Simulation summary

According to r2SCAN (VASP), Mn substituting for Ga at the (111) coherent twin boundary in cubic gallium(III) arsenide in #216 (twinned by rotation, not reflection, net charge -1) (remark: not checked against measurements; uncertain by about 0.005 eV from the potential step across the fault) has a dopant segregation energy at the site closest to the fault plane, taken from the side of the polar fault with the lower dopant energy, negative values meaning segregation is favored of -0.021 eV.
According to r2SCAN meta-GGA, Co substituting for Ta at the (112) coherent twin boundary in cubic tantalum metal in #229 (laterally displaced from the ideal structure) (remark: not checked against measurements) has a segregation energy at the site closest to the fault plane (negative = bound) of 0.148 eV and a segregation energy at the lowest-energy site near the fault (negative = bound) of -0.035 eV.